Within DFT (r2SCAN), an O atom (bonded to 2 In and 1 Zn; 3.08 Å from the defect) at an O vacancy holding one H (charge -1; as H on metal; the missing O was bonded to 2 In and 1 Ga; nearest metals In at 1.4 Å, In at 2.1 Å, Ga at 2.7 Å, Ga at 3.2 Å and Zn at 3.2 Å) in amorphous InGaZnO4 of low density (5.53 g/cm³) (remark: such values missed their lab check; a learned potential made the glass; it may ionize in a larger cell; metals trap two of the electrons, and in HSE06 such forms are almost never as stable as charge +1) is found to have a ¹⁷O quadrupole coupling constant (C_Q) of 4.89 MHz and an electric field gradient asymmetry parameter of 0.58.